{"compound": "junction between GaP and GaSb0.125P0.875 (substrate: GaP(110))", "method": "HSE06 + SOC", "ΔEc (GaSb0.125P0.875 relative to GaP) [eV]": -0.175, "ΔEv (GaP relative to GaSb0.125P0.875) [eV]": -0.472, "calculated bandgap of GaP [eV]": 2.22, "calculated bandgap of GaSb0.125P0.875 [eV]": 1.57}
{"compound": "TiNb3V8B8C4", "space_group": "Cmmm, no. 65", "method": "r2SCAN", "total magnetic moment per atom [Bohr magnetons per atom]": 0.00}
{"compound": "Ta2SiC", "space_group": "P63/mmc, no. 194", "method": "r2SCAN", "ρ [g/cm³]": 12.17, "formation energy with respect to competing phases [meV per atom]": 68, "E_coh [eV per atom]": 7.62, "N(EF) [per eV per atom]": 0.28}
{"compound": "Al deposited on BeTe(001)", "method": "r²SCAN with HSE06 band edges", "remark": "this method failed a lab check: a barrier's change between two contacts on one III–V crystal; this method failed a lab check: a barrier's change between two nitrides or other such compounds on Si or Ge", "Schottky barrier to the conduction band [eV]": 1.41, "Schottky barrier to the valence band [eV]": 1.00}
{"compound": "InSb(110) on RbO(011)", "method": "r²SCAN+rVV10", "interface separation energy [J/m^2]": 0.248, "shortest interatomic distance across the interface [Å]": 3.73, "interface dipole [eV]": 2.04}
{"compound": "In0.875Ga0.125As/In0.3125Al0.6875As0.75Sb0.25 on GaSb(001)", "method": "HSE06 + SOC", "ΔEc (In0.3125Al0.6875As0.75Sb0.25 relative to In0.875Ga0.125As) [eV]": 0.902, "ΔEv (In0.875Ga0.125As relative to In0.3125Al0.6875As0.75Sb0.25) [eV]": -0.0164, "calculated bandgap of In0.875Ga0.125As [eV]": 0.218, "calculated bandgap of In0.3125Al0.6875As0.75Sb0.25 [eV]": 1.10}
{"compound": "Ti3V5C3", "space_group": "P4/mmm, no. 123", "method": "r2SCAN", "V/N [Å^3/atom]": 12.0}
{"compound": "Mo in the Cu matrix", "method": "r2SCAN", "change in stacking fault energy per unit solute concentration [mJ/m² per at.%]": 0.808, "SF energy of the undoped metal [mJ/m²]": 51.1, "excess volume per solute atom [Å^3]": 5.63}